Computed values

* vacancy-compensated Lu-doped Pca2₁ HfO₂, Lu on 6.25% of cation sites and vacancies on 1.56% of O sites, (111)-oriented film at -2% biaxial strain, single Hf₃₀Lu₂O₆₃ special quasirandom structure: r2SCAN+rVV10 Lu effective coordination number 6.3, mean bond length of lutetium atoms 2.199 Å, Hf effective coordination number 6.7, mean bond length of hafnium atoms 2.115 Å, O effective coordination number 3.4, mean bond length of oxygen atoms 2.118 Å